First-principles data

formula & case & method & remark & ΔBE(C 1s) vs. C bonded to H and C in C$_{2}$H$_{2}$(g) [eV] & initial-state part of the C 1s shift (relative to C bonded to H and C in gaseous C2H2) [eV] & final-state (screening) part of the C 1s shift (relative to C bonded to H and C in gaseous C2H2) [eV] \\
\hline
hydroxylated α-cristobalite SiO$_{2}$(101) (single silanols, 4.9 OH/nm²) & C atom (in C2H2; bonded to H and C, and to Si of the surface) of reacted C2H2 (turned into C2H3O (with OH from the slab, on Si)), adsorption density 0.61 nm⁻² & r²SCAN ΔSCF on r²SCAN+rVV10 geometries & not checked against measurements; other products may be lower & -1.81 & -0.10 & -1.71 \\